Calculated properties

r2SCAN+rVV10 run on TlNbO3 (thallium niobate) (#148) finished: elastic constant C15 = 7.5 GPa
r2SCAN+rVV10 run on PtS2 (platinum disulfide) (#14) finished: elastic constant C46 = -17.6 GPa